formula  symmetry  method  remark  magnetic moment [μB/atom]
tetragonal B6CoCr9  I4/m  DFT (PBEsol)  -  0.00
orthorhombic ErNO4  Aem2  r²SCAN+rVV10  4f moments left out  0.00
cubic Be32Se31Te  P-43m  r2SCAN meta-GGA  -  0.00
BiSb2Te3  P-3m1  r2SCAN meta-GGA  -  0.00
hexagonal C18Rh17SiV36  P-6m2  r2SCAN meta-GGA  -  0.00
triclinic ordered YGa0.125Al0.875O3  P-1  r²SCAN0  -  0.00
Ag8Cu8Hg7NiGe8S32  C2  r2SCAN meta-GGA  -  0.00
monoclinic AuSbTe  C2/m  r²SCAN+rVV10  -  0.00
orthorhombic HfNZr  Pmn2_1  r2SCAN meta-GGA  -  0.00
CaNi3ZnAl  P2/m  r2SCAN meta-GGA  -  0.00
orthorhombic Cu3IrLa2  Pmmn  r2SCAN meta-GGA  -  0.00
Ni3(PO4)2·8H2O  C2/m  r²SCAN+U+rVV10  -  0.00
tetragonal BiOY2  P4/nmm  r²SCAN+rVV10  -  0.00
CdInAsS  Pmn21  r2SCAN meta-GGA  -  0.00
monoclinic C3Ta2V  C2/m  r2SCAN meta-GGA  -  0.00
orthorhombic RhSbTb  Pnma  r²SCAN+rVV10  4f moments left out  0.00
Mg7Cd8ZnTe8Se8  P1  HSEsol  -  0.00
orthorhombic CuHfSi  Pnma  r2SCAN meta-GGA  -  0.00
tetragonal Ca2P3Pd7Zn  I-4m2  r2SCAN meta-GGA  -  0.00
hexagonal MgPdSi  P6_3/mmc  r2SCAN meta-GGA  -  0.00
trigonal MgO6SiTe  P-31c  HSE06 hybrid DFT  -  0.00
rhombohedral Bi2S2Se  R-3m  HSE06+D3  -  0.00
La4Bi3  I-43d  r2SCAN meta-GGA  -  0.38
trigonal CaP2Zn2  P-3m1  r2SCAN meta-GGA  -  0.00
monoclinic Ge3Ni5  C2/c  revTPSS  -  0.00
orthorhombic CrO4V  -  r2SCAN meta-GGA  -  0.00
monoclinic F5Na2Pd  C2/m  r²SCAN+rVV10  -  0.00
InV3O9  C2/c  r²SCAN+rVV10  -  0.00
AgZnInTe3  Cm  r²SCAN+rVV10  -  0.00
MgMnO4Si olivine  -  r²SCAN+U  -  0.00
monoclinic Co3DyFeGa  P2/m  r2SCAN meta-GGA  4f moments left out  0.00
tetragonal CeSiTh  I4/mmm  r²SCAN+rVV10  -  0.00